compound; system; method; minimum Sn–W separation [Å]; net Bader charge of the Sn solute atom [e]; dilation normal to the GB plane relative to the clean GB [Å]
Sn at the coherent Σ3 (112)[1-10] twin STGB of W (bcc); substitutional (W replaced), solute loading 1.36 atoms per nm²; DFT (r2SCAN); 2.75; -0.07; 0.03